Calculations on NbRuNa2O6 in I212121, #24 with r2SCAN yield a V/N of 13.5 Å³ per atom.
Calculations on Cu4Si in P213, #198 with r2SCAN yield a V/N of 11.7 Å³ per atom.
Calculations on RaSiN2 in Cmce, #64 with r²SCAN+D4 yield a V/N of 16.0 Å³ per atom.
Calculations on Al3O6B in Pm, #6 with r2SCAN yield a V/N of 10.7 Å³ per atom.
With r²SCAN+rVV10, we obtain for InBaRbP2 in C2/m, #12 a V/N of 31.6 Å³ per atom.
With r2SCAN, we obtain for Bi2Sn2Ir3 in P-3m1, #164 a V/N of 22.5 Å³ per atom.
With PBE0, we obtain for CaZnC2O6 in P-4, #81 a V/N of 16.5 Å³ per atom.
Calculations on GaY3O6 in Cmc21, #36 with r2SCAN yield a V/N of 13.3 Å³ per atom.